Calculated properties

Calculations on layered hexagonal (held flat) Al0.75Sc0.25N with Ti on 8.33% of the cation sites and C on 8.33% of the anion sites (stress-free, one quasi-random Al32Sc12Ti4C4N44 cell) with r2SCAN+rVV10 yield a mean Bader net atomic charge on aluminum of 2.51 e, a mean Bader net atomic charge on titanium of 1.98 e, a mean Bader net atomic charge on scandium of 1.87 e, a mean Bader net atomic charge on nitrogen of -2.28 e and a mean Bader net atomic charge on carbon of -2.53 e.
Calculations on rock salt AlN with Be on 12.5% of the cation sites and Ti on 12.5% of the cation sites (stress-free, one quasi-random Al36Be6Ti6N48 cell) with r2SCAN+rVV10 yield a mean Bader net atomic charge on aluminum of 2.54 e, a mean Bader net atomic charge on titanium of 2.10 e, a mean Bader net atomic charge on beryllium of 1.75 e and a mean Bader net atomic charge on nitrogen of -2.39 e.
With r2SCAN+rVV10, we obtain for magnesium and tin co-doped AlN, hexagonal BN-like polymorph with planarity enforced, 25% and 25% of cation sites respectively (relaxed lattice parameters and positions (zero stress), one Al₂₄Mg₁₂Sn₁₂N₄₈ SQS, no configurational averaging) a mean Bader net atomic charge on aluminum of 2.51 e, a mean Bader net atomic charge on magnesium of 1.71 e, a mean Bader net atomic charge on tin of 2.12 e and a mean Bader net atomic charge on nitrogen of -2.21 e.
With r2SCAN+rVV10, we obtain for rock salt AlN with Sr on 8.33% of the cation sites and Si on 8.33% of the cation sites (stress-free, one quasi-random Al40Sr4Si4N48 cell) a mean Bader net atomic charge on aluminum of 2.52 e, a mean Bader net atomic charge on silicon of 3.11 e, a mean Bader net atomic charge on strontium of 1.39 e and a mean Bader net atomic charge on nitrogen of -2.48 e.
With r2SCAN+rVV10, we obtain for cubic zinc-blende AlN with 12.5% of the cations substituted by Sr and 12.5% by Ti (relaxed lattice parameters and positions (zero stress), one Al₃₆Sr₆Ti₆N₄₈ SQS, no configurational averaging) a mean Bader net atomic charge on aluminum of 2.48 e, a mean Bader net atomic charge on titanium of 2.00 e, a mean Bader net atomic charge on strontium of 1.41 e and a mean Bader net atomic charge on nitrogen of -2.29 e.